## w-AlN, Sc dopant on an Al site paired with a Zr dopant on an Al site, charge -1, spin 1, about Cs symmetry, nucleus: N with 2 Al at 1.80 Å, 1 Zr at 2.09 Å and 1 Sc at 2.12 Å, 2.09 Å from the atom with the most spin
DD-PBE0 on HSE06 geometries results
remark: the sign means little, as η is near 1
quadrupole coupling eQVzz/h of ¹⁴N: -0.66 MHz

## wurtzite GaN, Mn dopant on a Ga site paired with a vacancy on the N sublattice, charge +3, spin 2, about Cs symmetry, nucleus: N with 1 Mn at 1.91 Å and 3 Ga at 1.97 to 1.99 Å, 1.91 Å from the atom with the most spin
r²SCAN on HSE06 geometries results
quadrupole coupling eQVzz/h of ¹⁴N: 0.92 MHz
net spin on the atom (in its Voronoi cell): -0.035 electrons